- clean TiN(100) slab, surface Ti atom (bonded to 5 N, and to O and Al of the adsorbate; 0.1 Å below the adsorbate-free surface's top heavy atom) beside the adsorbed product of the step AlMe2(OiPr) → AlMe(OiPr)* + Me*, 0.86 nm⁻² coverage: r2SCAN ΔSCF on r2SCAN+rVV10 geometries (remark: its lab check passed, but had no case like this; the program warned about the relaxation's electronic state; the product may have lower forms) Ti 2p3/2 core-level shift with respect to the substrate line -0.23 eV, initial-state contribution to the Ti 2p3/2 core-level shift relative to the substrate peak -0.28 eV, final-state contribution to the Ti 2p3/2 core-level shift relative to the substrate peak 0.05 eV